Computed values

ZrSBr (Pmmn); DFT (r2SCAN); E_form -1.76 eV per atom